r²SCAN run on monoclinic Cu2Al2SeS3 in C2 finished: mean atomic volume = 19.1 Å³/atom